First-principles data

r2SCAN+rVV10 predicts that interstitial Cl in galena (PbS) (Fm-3m) has a nearest-neighbour distance dNN of Cl (neighbour: Pb), charge -1 of 2.76 Å.